GeF2Br⁺ + Br + 2e⁻ channel in electron ionization of gaseous GeF2Br2 by CCSD(T)//ωB97X-D3(BJ) (remark: not checked against measurements) → thermochemical threshold at 0 K 12.43 eV
α-cristobalite SiO2(101) slab terminated with chlorine at 4.9 atoms/nm², slab cell with a surface area of 1.63 nm² by HSE06-D3(BJ)//r2SCAN+rVV10 → slab highest occupied molecular orbital (HOMO) energy, E − E_vac -9.26 eV, LUMO energy of the slab relative to the vacuum level -1.52 eV
the gas-phase dissociative ionization e⁻ + GeMe2Br2 → GeMe2Br + Br⁺ + 2 e⁻ by r2SCAN-D4//ωB97X-D3(BJ) (remark: not checked against measurements) → thermochemical threshold at 0 K 15.41 eV
bond cleavage in gaseous CF2ClBr⁻ yielding CFClBr⁻ and a neutral F atom by ωB97M-V//ωB97X-D3(BJ) (remark: not checked against measurements) → 0 K dissociation energy 3.73 eV